Computed values

orthorhombic Zn4TiMg [Pmmm, #47] | r2SCAN | ⟨V_Bader⟩(Mg) 6.1 Å³ | ⟨V_Bader⟩(Ti) 12.1 Å³ | ⟨V_Bader⟩(Zn) 18.8 Å³
trigonal HgBaSbH [P3m1, #156] | r²SCAN+rVV10 | ⟨V_Bader⟩(Ba) 27.7 Å³ | ⟨V_Bader⟩(Hg) 27.2 Å³ | ⟨V_Bader⟩(Sb) 37.5 Å³ | ⟨V_Bader⟩(H) 9.3 Å³
monoclinic AlZnAu6Sr2 [C2/m, #12] | r2SCAN | ⟨V_Bader⟩(Sr) 20.0 Å³ | ⟨V_Bader⟩(Au) 28.2 Å³ | ⟨V_Bader⟩(Zn) 14.6 Å³ | ⟨V_Bader⟩(Al) 7.5 Å³
CsEu2I5 [P21/c] | r²SCAN+rVV10 | ⟨V_Bader⟩(Cs) 38.1 Å³ | ⟨V_Bader⟩(Eu) 22.5 Å³ | ⟨V_Bader⟩(I) 48.0 Å³
orthorhombic Ga5Cu2Sr [Immm, #71] | r2SCAN | ⟨V_Bader⟩(Sr) 18.8 Å³ | ⟨V_Bader⟩(Cu) 15.9 Å³ | ⟨V_Bader⟩(Ga) 18.3 Å³
monoclinic Y8Sb3Te4 [C2/m, #12] | r²SCAN+rVV10 | ⟨V_Bader⟩(Y) 20.0 Å³ | ⟨V_Bader⟩(Sb) 42.8 Å³ | ⟨V_Bader⟩(Te) 41.0 Å³
tetragonal SnGa2Sr5 [I4/mcm, #140] | r2SCAN | ⟨V_Bader⟩(Sr) 25.0 Å³ | ⟨V_Bader⟩(Ga) 44.4 Å³ | ⟨V_Bader⟩(Sn) 73.2 Å³
CuAl2S4 [Fd-3m] | r2SCAN | ⟨V_Bader⟩(Cu) 13.4 Å³ | ⟨V_Bader⟩(Al) 4.5 Å³ | ⟨V_Bader⟩(S) 24.7 Å³
monoclinic Ni2CoCe2 [C2/m, #12] | r2SCAN | ⟨V_Bader⟩(Ce) 19.8 Å³ | ⟨V_Bader⟩(Co) 16.1 Å³ | ⟨V_Bader⟩(Ni) 15.2 Å³
tetragonal Ni2Y5Ge [I4/mcm, #140] | r2SCAN | ⟨V_Bader⟩(Y) 18.7 Å³ | ⟨V_Bader⟩(Ni) 26.9 Å³ | ⟨V_Bader⟩(Ge) 37.1 Å³
rhombohedral Lu7Cs2CCl18 [R-3, #148] | r²SCAN+rVV10 | ⟨V_Bader⟩(Cs) 36.4 Å³ | ⟨V_Bader⟩(Lu) 13.4 Å³ | ⟨V_Bader⟩(C) 19.9 Å³ | ⟨V_Bader⟩(Cl) 30.0 Å³
orthorhombic Gd [Cmme, #67] | r2SCAN | ⟨V_Bader⟩(Gd) 34.1 Å³
NiPd4Al5 [P4/mmm] | r2SCAN | ⟨V_Bader⟩(Ni) 18.0 Å³ | ⟨V_Bader⟩(Pd) 21.6 Å³ | ⟨V_Bader⟩(Al) 6.6 Å³
Sr6PtAg2 [P21/c] | r2SCAN | ⟨V_Bader⟩(Sr) 30.6 Å³ | ⟨V_Bader⟩(Pt) 48.1 Å³ | ⟨V_Bader⟩(Ag) 59.8 Å³
hexagonal SnPrLi [P63mc, #186] | r2SCAN | ⟨V_Bader⟩(Li) 3.8 Å³ | ⟨V_Bader⟩(Pr) 25.0 Å³ | ⟨V_Bader⟩(Sn) 48.6 Å³
Dy2Au2Sn [P42/mnm] | r2SCAN | ⟨V_Bader⟩(Dy) 16.6 Å³ | ⟨V_Bader⟩(Au) 26.6 Å³ | ⟨V_Bader⟩(Sn) 29.2 Å³